GaTiF7 (P3121) by r2SCAN meta-GGA -> magnetization M 0.00 μB/atom
MgCdS2 (R32) by HSE06 hybrid DFT -> magnetization M 0.00 μB/atom
Nb2Pd2Be15 (R-3m) by r2SCAN+rVV10 -> magnetization M 0.00 μB/atom
ScMoO3 (Pnma) by r2SCAN meta-GGA -> magnetization M 0.00 μB/atom
KPt2Sn (Pmmn) by r2SCAN meta-GGA -> magnetization M 0.00 μB/atom
Ni5Ir10Au3 (P-3m1) by r2SCAN meta-GGA (remark: the magnetic order is undecided) -> magnetization M 0.22 μB/atom
NaTaMoO6 (Cc) by HSE06 hybrid DFT -> magnetization M 0.00 μB/atom
YScS3 (Pnma) by r2SCAN+rVV10 -> magnetization M 0.00 μB/atom
KGd(CO3)2 (Pmc2_1) by r2SCAN meta-GGA (remark: the magnetic order is undecided) -> magnetization M 0.70 μB/atom
NaSc3In2Se6 (Cmcm) by r2SCAN meta-GGA -> magnetization M 0.00 μB/atom
Rh3PdBe3 (I4mm) by r2SCAN meta-GGA -> magnetization M 0.00 μB/atom
SmAu4Si2 (Cmmm) by r2SCAN meta-GGA (remark: 4f moments left out) -> magnetization M 0.00 μB/atom
Hf2ZnBi2 (I4/mmm) by r2SCAN+rVV10 -> magnetization M 0.00 μB/atom
NaYZn2S4 (P-3m1) by r2SCAN+rVV10 -> magnetization M 0.00 μB/atom
Pb5Hf4ZrO15 (R3m) by r2SCAN meta-GGA -> magnetization M 0.00 μB/atom
CsRbBa2Zr2Nb2O12 (P-4m2) by r2SCAN meta-GGA -> magnetization M 0.00 μB/atom
BiAl3Te6 (P-31m) by r2SCAN+rVV10 -> magnetization M 0.00 μB/atom
LiCd3InS5 (Pm) by HSE06+D3 -> magnetization M 0.00 μB/atom
Ta7Sb2O (I4/mmm) by r2SCAN meta-GGA -> magnetization M 0.00 μB/atom
NaLiAl2Te4 (Pc) by r2SCAN meta-GGA -> magnetization M 0.00 μB/atom
CsSc3Th2Se6 (R-3m) by r2SCAN meta-GGA -> magnetization M 0.00 μB/atom
VFeRuAl (F-43m) by r2SCAN meta-GGA -> magnetization M 0.00 μB/atom
Ti2TaAuC2 (P6_3/mmc) by r2SCAN meta-GGA -> magnetization M 0.00 μB/atom
KLi3Si4O10 (C2/m) by r2SCAN+rVV10 -> magnetization M 0.00 μB/atom